With r2SCAN, we obtain for one F atom replacing one O atom in amorphous In-Ga-Zn oxide (In:Ga:Zn atomic ratio 2:3:1) (at an O site originally bonded to Ga at 1.86 Å, Ga at 2.06 Å, In at 2.20 Å, In at 2.23 Å) (remark: a learned potential made the glass; not checked against measurements; one site in one model) a Fermi level, counted upwards from the conduction band minimum, at which the ion takes two electrons and parts into a neutral O vacancy and a distant ion (charge +1) of 0.46 eV.
With HSE06, we obtain for N_O defect near the interface between amorphous SiO$_2$ and the amorphous InGaZnO$_4$ beneath it (6.5 Å into the amorphous InGaZnO4 from interface 1, at a site bonded to 1 Ga + 1 In + 1 Zn) (remark: one site in one model; includes a wider rearrangement of the stack; a lower state of another sort isn't counted; not converged with the cell's size; an unsure charge correction; this method missed its lab check) a transition level above valence band of amorphous InGaZnO4 (+5/+4) of 1.61 eV, a transition level below conduction band of amorphous InGaZnO4 (+5/+4) of 1.02 eV, a transition level above valence band of amorphous SiO2 (+5/+4) of 1.96 eV and a transition level below conduction band of amorphous SiO2 (+5/+4) of 5.51 eV.
With PBEsol ΔSCF on r²SCAN+rVV10 geometries, we obtain for a surface Zr atom (bonded to 6 O, and to Cl of the adsorbate; 1.3 Å below the adsorbate-free surface's top heavy atom; one of 4 alike) beside reacted WCl6 (split into Cl5W (on O and Zr) and Cl (on Zr)) on bare monoclinic ZrO2(-111) (coverage 0.75 per nm²) (remark: its lab check passed, but had no case like this; its calibration, in a metal, may not carry over; other products may be lower; less sure for a transition metal in a compound) a core-level Zr 3d5/2 binding energy (from the vacuum level of the adsorbate-free surface, calibrated to one measured line) of 186.41 eV.
With PBEsol ΔSCF on r²SCAN+rVV10 geometries, we obtain for a surface Ti atom (bonded to 5 N, and to O of the adsorbate; level with the adsorbate-free surface's top heavy atom; one of 3 alike) beside the adsorbed product of the step Ti(OiPr)4 → Ti(OiPr)3* + OiPr* on bare TiN(100) surface (coverage 0.86 per nm²) (remark: its lab check passed, but had no case like this; not fully relaxed in its magnetic state; the product may have lower forms) a core-level Ti 2p3/2 binding-energy shift (relative to the substrate's own line) of 0.20 eV.
With r²SCAN+rVV10//rev-vdW-DF2, we obtain for RhF$_6$ on the (111) surface of rhodium precovered with 6.0 NH species per nm² (1.01 nm² cell) (remark: the same calculation in rev-vdW-DF2 missed its lab check on clean surfaces; the energy of spin polarization is rev-vdW-DF2's; the layer rearranges into a higher form than its reference, and a lower one may exist; the slab's lower magnetic state isn't used) an adsorption energy (negative if bound) of -5.46 eV and a change in adsorption energy from the clean surface (positive if weaker) of -0.74 eV.
Calculations on an O atom (bonded to 1 Ga and 2 Zn at 1.82 to 1.94 Å) (the higher in coupling of 2 such) in Ga-Zn-O in the amorphous phase (Ga:Zn at. ratio 1:1) (defect-free, quenched sample 5) with r²SCAN with semicore states (remark: such values missed their lab check; a learned potential made the glass) yield a quadrupole coupling C_Q of ¹⁷O of 5.31 MHz.
With r²SCAN + T-matrix and Boltzmann transport, we obtain for Ta$_{\mathrm{Al}}$ in wurtzite aluminum nitride (charge +1, 1 unpaired electron, no free-carrier scattering, averaged over directions) (remark: this method missed its lab check on dopants that give free carriers; the defect's scattering is probably a little low; leaves out scattering by the defect's spin or reorientation; the force constants are rough) a threshold defect concentration (lowering the lattice thermal conductivity at 300 K by 10%) of 1.3e+18 cm⁻³ and a threshold defect concentration (lowering the lattice thermal conductivity at 300 K by 50%) of 3e+19 cm⁻³.
Calculations on Pt$_{\mathrm{i}}$ in alpha-alumina in R-3c, no. 167 (charge +1, spin 1/2, about C1 symmetry, nucleus: O with 3 Al at 1.84 to 2.06 Å and 1 Pt at 2.05 Å, 2.05 Å from the atom with the most spin) with PBEsol on HSE06 geometries yield an isotropic ¹⁷O hyperfine coupling a of -36.2 MHz, an axial ¹⁷O hyperfine coupling b (A∥ = a + 2b) of -16.8 MHz, a quadrupole coupling eQVzz/h of ¹⁷O of -3.51 MHz and a net spin on the atom (in its Voronoi cell) of 0.100 electrons.
Calculations on an interfacial As dangling bond (two Ga and one As back-bond) in Al$_2$O$_3$ on As-terminated GaAs(001) (1.6 Å into the GaAs from interface 2, the lower As-terminated (001) face of GaAs against Al2O3, total charge 0, reaction: As-H + H′2 → As-H′ + HH′) with r²SCAN+rVV10 (remark: one path at one site in one model; an end point may not be fully relaxed; the climb out of an intermediate well exceeds this barrier; more than one step, with one saddle converged; not checked against measurements) yield a forward barrier of 0.67 eV.
With r²SCAN+rVV10, we obtain for a single Co adatom on Cu(100) with Zn in a quarter of its top layer (remark: the added element's arrangement is assumed) a distance to the nearest Cu atom (at its lowest site) of 2.39 Å, a height above the clean surface's outermost atom (at its lowest site) of 1.56 Å, a Bader charge (at its lowest site) of 0.10 e and a magnitude of its Hirshfeld spin moment (at its lowest site) of 2.12 μB.
With HSE06, we obtain for Sn_In + F near the interface of amorphous HfO$_2$ on amorphous In$_2$O$_3$ (6.6 Å into the amorphous In2O3 from interface 1) (remark: one site in one model; the passivant doesn't stay bonded at the defect; includes a wider rearrangement of the stack; not checked against measurements) a binding energy (positive if bound) relative to a free F atom (charge +1 before and after) of 1.98 eV, a binding energy (positive if bound) relative to a free F atom (Fermi level at the VBM of amorphous In2O3) of 4.16 eV and a binding energy (positive if bound) relative to a free F atom (Fermi level at mid-gap of amorphous In2O3) of 3.14 eV.
With HISS, we obtain for a Si dangling bond (backed by two Si and one O) near the interface of SiO2 on Si(001) under 1.5% biaxial compression (0.7 Å into the Si from interface 2, total charge 0, reaction: Si• + H2 → Si-H + H) (remark: one path at one site in one model; the released atom ends up bonded, not free; the same calculation in HSE06 missed its lab check) a forward barrier of 0.58 eV, a reverse barrier of 0.53 eV and a reaction energy (final less initial state) of 0.04 eV.
Calculations on dissolved Si in MoC in P-6m2 (rich limits set by the pure elements or spontaneous vacancies, ignoring other compounds) with optB86b-vdW on r²SCAN geometries (remark: not checked against measurements) yield an equilibrium activation energy of diffusion as an interstitial, from its most stable site (Mo-rich) of 4.09 eV and an equilibrium activation energy of diffusion as an interstitial, from its most stable site (C-rich) of 3.63 eV.
Calculations on the Ta$_{\mathrm{Hf}}$-F$_{\mathrm{O}}$ complex in HfZrO$_4$ (HZO) in Pc, no. 7 (polar orthorhombic phase, Hf and Zr in alternate (001) planes, charge -1, spin 1/2, on the O site with 2 Hf and 2 Zr at a mean 2.19 Å, about C1 symmetry, nucleus: Zr with 6 O at 1.99 to 2.29 Å and 1 F at 2.33 Å, 3.88 Å from the atom with the most spin) with DD-PBE0 on HSE06 geometries (remark: not checked against measurements; this charge is never the stable one) yield a quadrupole coupling eQVzz/h of ⁹¹Zr of 26.0 MHz.
With PBEsol on HSE06 geometries, we obtain for the N$_{\mathrm{O}}$-Li$_{\mathrm{Mg}}$ complex in rock-salt magnesium oxide (charge +1, spin 1/2, about C1 symmetry, nucleus: O with 6 Mg at 2.09 to 2.16 Å, 2.77 Å from the atom with the most spin) (remark: this charge is never the stable one; the sign means little, as η is near 1) a quadrupole coupling eQVzz/h of ¹⁷O of -0.64 MHz.
Calculations on an ordered monolayer of the phosphonic acid C18H39O3P (R-PO(OH)2 → RPO3H* + ½ H2, R = octadecyl) on bare WC(0001), ending in W (4.55 molecules per nm², 1 per cell) with BEEF-vdW on rev-vdW-DF2 geometries (remark: this kind of calculation missed its lab check; such changes were mostly too negative) yield a change in work function on coating of -2.79 eV.
With PBEsol on r²SCAN geometries, we obtain for La$_{\mathrm{Si}}$ in NbSi$_2$ (niobium disilicide) in P6$_2$22, no. 180 (rich limits set by the pure elements or spontaneous vacancies, ignoring other compounds) (remark: not checked against measurements) a solution energy (Nb-rich, La from bulk La) of 3.40 eV and a solution energy (Si-rich, La from bulk La) of 4.39 eV.
Calculations on the hafnium recoil atom in HfO$_2$ (hafnium oxide) (monoclinic baddeleyite structure, axes a < b < c, β = 99°, bonded to 7 O, 192-atom cell at 0 K, kicked about 3° off the line of one of its bonds, away from that neighbour, 16° from pointing at a bonded neighbour, 68° from the c axis, on a line that passes 0.6 Å from the O atom 2.1 Å ahead, one trajectory after a recoil of 61.6 eV) with r²SCAN molecular dynamics yield a distance of the struck atom from its site (at 92.54 fs) of 3.70 Å, a distance of the struck atom from its site (at 139.33 fs) of 4.17 Å, a distance of the struck atom from its site (at 206.21 fs) of 3.93 Å, a distance of the struck atom from its site (at 310.59 fs) of 3.46 Å, a distance of the struck atom from its site (at 464.34 fs) of 3.76 Å and a distance of the struck atom from its site (at 696.83 fs) of 4.65 Å.
Calculations on an In atom (bonded to 6 O; 3.24 Å from the defect) at interstitial H (charge -1; as H on metal; nearest metals In at 1.9 Å, In at 2.0 Å, Ga at 2.7 Å, In at 3.2 Å and In at 3.2 Å) in amorphous In-Ga oxide (In:Ga = 3:1) with HSE06 on r²SCAN geometries (remark: such values missed their lab check, which had only other elements; a learned potential made the glass; usually not the lowest form at this charge; includes a lasting rearrangement of the glass) yield a quadrupole coupling C_Q of ¹¹⁵In of -101 MHz.
With r²SCAN+rVV10, we obtain for the etch step (*O)3SiF + H(g) → (*O)2SiF• + *OH (H• breaking the Si-O back bond, from the O side) on SiO$_2$(101) (α-cristobalite, 4.9 F/nm²) (1.63 nm² cell) (remark: this method missed its lab check on barriers; a lower path may exist; semilocal DFT tends to lower or remove radicals' barriers) an activation barrier (from the adsorbed state) of 1.65 eV, a transition-state energy (relative to the separated reactants) of 1.57 eV, a reverse barrier of 0.60 eV and an overall barrier (largest rise from any state to a later one) of 1.65 eV.
Calculations on a single He atom inserted into amorphous Ta$_2$N (mean over cells, at the highest saddle of the easiest endless path) with r2SCAN (remark: a learned potential made the glass) yield a distance from He to the nearest host atom of 1.88 Å and a coordination number of He of 3.3.
Calculations on the reaction Al(CH3CH(CH2)CH3)2(acac)* → Al(CH3CH(CH2)CH3)(acac)* + CH3CH(CH2)CH3* on Al-terminated NiAl(100) (acac: acetylacetonate) with r²SCAN+rVV10//rev-vdW-DF2 (remark: this method puts whole depositions too far uphill) yield a reaction energy (each species adsorbed separately) of -0.71 eV.
Calculations on an ordinary near-interface As–As bond in Al$_2$O$_3$/In$_{0.5}$Ga$_{0.5}$As(001) (As-terminated substrate) (1.2 Å into the In0.5Ga0.5As from interface 1, the upper As-terminated (001) face of In0.5Ga0.5As against Al2O3, total charge 0, reaction: among the atoms of As-As + NH3, a step that breaks As-Al, O-Al and N-H and forms As-H) with RPBE (remark: one path at one site in one model; the reactants have a lower arrangement; the products have a lower arrangement; not checked against measurements) yield a reaction energy (final less initial state) of 0.21 eV.
With ωB97M-V/C-PCM//B3LYP-D4, we obtain for the aqueous cleavage of the Si-H bond of Si(SiH3)(OH)2-H (a cluster model of silicon) by water (helped by NH3) (3 further explicit waters, etchant at 1 mol/L, associative path) (remark: this method missed its lab check) a Gibbs energy of the reactant complex relative to the separated reactants (25 °C) of 20.5 kJ/mol, a Gibbs energy of the first transition state relative to the separated reactants (Si-O forms and H transfer, 25 °C) of 49.1 kJ/mol, a Gibbs energy of the intermediate relative to the separated reactants (adduct, 25 °C) of 42.4 kJ/mol, a Gibbs energy of the second transition state relative to the separated reactants (Si-H breaks and H transfer, 25 °C) of 71.2 kJ/mol and a Gibbs energy of the product complex relative to the separated reactants (25 °C) of -64.6 kJ/mol.
Calculations on an O atom (neighbours Zn at 2.02 Å (which has 4 O), Zn at 2.04 Å (4 O), In at 2.12 Å (5 O), Zn at 2.21 Å (5 O); 2.69 Å from the defect) at an O vacancy (charge +2; the missing O was bonded to 2 In and 1 Zn; nearest metals Zn at 2.1 Å, In at 2.2 Å, In at 2.3 Å, In at 3.3 Å and Zn at 3.5 Å) in amorphous InGaZnO_x (In/Ga/Zn molar ratio 2/1/3) (1 eV broadening, energy scale calibrated to ZnO's measured peak) with r²SCAN with a full core hole (remark: such values missed their lab check; a learned potential made the glass) yield an onset of the O K-edge absorption (where the cross-section reaches 0.25 Mb) of 531.25 eV, a centroid of the O K-edge absorption (over 528 to 548 eV) of 538.46 eV, a peak energy of the O K-edge absorption (1st of 2 peaks) of 533.9 eV and a peak energy of the O K-edge absorption (2nd of 2 peaks) of 539.8 eV.
Calculations on the reaction O-SnMe3* + H2O → O-SnMe2(OH)* + CH4 (co-reactant's ligand exchange; following O-H* + SnMe4 → O-SnMe3* + CH4; the grafted Sn is bonded to one O of the surface) on hydroxylated rutile-SnO$_2$(110) carrying 4.7 terminal OH nm⁻² and 4.7 bridging OH nm⁻² (1.29 nm² cell) with RPBE//r²SCAN+rVV10 (remark: not checked against measurements; sensitive to the slab's thickness) yield an adsorption energy before reaction (negative if bound) of -0.27 eV.
Calculations on an O atom (bonded to 2 Ga and 1 Zn at 1.84 to 1.89 Å) in Ga-Zn-O in the amorphous phase (Ga:Zn at. ratio 1:2) (defect-free, quenched sample 4) with LAK on r²SCAN geometries (remark: such values missed their lab check; a learned potential made the glass) yield a quadrupole coupling C_Q of ¹⁷O of 4.64 MHz.
Calculations on an ordered monolayer of the phosphonic acid C10H6F17O3P (R-PO(OH)2 → RPO3H* + H*, R = 1H,1H,2H,2H-perfluorodecyl, H* on a surface anion) on bare tetragonal SrTiO3(001), SrO-ended (3.3 molecules per nm², 1 per cell) with rev-vdW-DF2 (remark: protons moved, so the layer isn't quite the equation's product; includes a rearrangement of the surface) yield a number of gauche bonds in the tails of 0 per cell, a mean number of bonds to the surface of 5 per molecule and a mean bond length from the molecule's O to the surface's Sr of 2.66 Å.
With HSE06 ΔSCF on r²SCAN geometries, we obtain for an O atom (neighbours Ga at 1.82 Å (which has 4 O), Ga at 1.83 Å (4 O), Zn at 2.02 Å (5 O)) in amorphous Ga-Zn oxide (Ga:Zn = 5:1) (defect-free, quenched sample 3) (remark: not checked against measurements; a learned potential made the glass) a core-level O 1s binding-energy shift (relative to its element's mean in the defect-free film) of 0.37 eV.
Calculations on calcium-doped HfO$_2$, antipolar orthorhombic phase (Pbca), 6.25% of cation sites doped, 3.12% of oxygen sites vacant as compensation (clamped to the polar phase's (111) plane at 0% biaxial strain, in its own lowest orientation, one quasi-random Hf30Ca2O62 cell) with HSE06 on r²SCAN+rVV10 geometries (remark: not checked against measurements) yield a highest filled level relative to the polar Pca21 film's (aligned at the anions) of -0.08 eV and a lowest empty level relative to the polar Pca21 film's (aligned at the anions) of 0.05 eV.
Calculations on the gas-phase reaction MoO2(acac)2 + SiH(NH2)3 → MoH(O)(OSi(NH2)3)(acac)2 (second reactant: a molecular model of a hydride on nitride; surface modeled: silicon nitride; acac: acetylacetonate) with PBE0-D3(BJ)//ωB97X-D3(BJ) (remark: not checked against measurements) yield an activation enthalpy at 298 K (from separated reactants, singlet path) of 76.8 kJ/mol.
With rev-vdW-DF2, we obtain for the band of the O-H stretch of OH bonded to Ga (one mode per cell) at the reacting site before the step O-H* + O-Si(SiCl3)Cl2* → (O)2Si(SiCl3)Cl* + HCl (earlier: Si2Cl6 binds at O-H and loses Cl as HCl; SiCl3 = trichlorosilyl) on amorphous InGaZnO$_4$ with a surface OH density of 6.9 nm⁻² (1.2 nm² cell) (remark: one small patch, and a learned potential made the glass) a mean length of the stretching bonds of 0.974 Å.